Ni3RhCu2Al2 [Fmm2] | PET-OMat-S (machine-learned potential) | transverse speed of sound in a polycrystal: 2.751 km/s | elastic Debye temperature: 399.7 K
hexagonal Li3P [P63/mmc], (10-10) surface, 14.6 Å film | r²SCAN | ionization energy: 3.88 eV